DFT results

We ran GW (G0W0@PBEsol) on GaAl₂As₃ (I4̄m2) and found that its theoretical direct band gap is 2.050 eV.

When SrF₂ (Fm3̄m) (on the lattice of BaF2) is calculated with PBE+D3, the theoretical direct band gap is 5.812 eV.

We ran LDA (VWN) on orthorhombic SiS₂ and found that its theoretical direct band gap is 2.788 eV.

Experiment gives NaBr (Fm-3m) a band gap of 7.5 eV (NaCl structure, approximate value). We ran PW91 on rock-salt NaBr (Fm3̄m) and found that its theoretical direct band gap is 4.230 eV.